First-principles data

At the r2SCAN meta-GGA level, tetragonal Fe2V3 (P4/mmm, tetragonal) (remark: doubtful: two programs disagree under PBEsol) shows a spin polarisation near the Fermi level of 20.04 %.